DFT (LDA) gives tetragonal yttrium platinum arsenide YPt5As [P4/mmm] an electronic density of states near the Fermi level (within about 0.4 eV) of 0.249 states/eV per atom. DFT-r2SCAN gives Pd12AgSn3 [P4/mmm] an electronic density of states near the Fermi level (within about 0.4 eV) of 0.646 states/eV per atom. DFT-HSE06 predicts that a neutral vacancy on the Al sublattice (V_Al) in tetragonal intermetallic TaFe2Al [P4/mmm] (32-atom cell) has a calculated energy separation between the highest filled and lowest empty states of 0.000 eV. DFT-r2SCAN gives Zr substituting for Ta (Zr_Ta) in rocksalt CTa (1 in 27) a ΔE_sub of -0.82 eV.